r²SCAN gives an O atom (bonded to 4 Zn; 3.89 Å from the defect) at interstitial H (charge -1; as a hydroxyl; nearest metals Ga at 2.4 Å, Ga at 2.5 Å, Zn at 2.5 Å, Ga at 2.7 Å and Ga at 2.9 Å) in amorphous ternary oxide containing gallium and zinc in a mole ratio of 1 to 1 (remark: not checked against measurements; a learned potential made the glass; metals trap two of the electrons, and in HSE06 such forms are almost never as stable as charge +1; includes a lasting rearrangement of the glass; without the cell's charged background, about 0.2 eV higher per unit of positive charge; with the core hole its sign may differ) an initial-state O 1s core-level shift (CLS) from the mean O binding energy in the defect-free film of -0.08 eV and a ΔE_B(O 1s, initial state) with respect to the same site in the defect-free cell of -0.19 eV.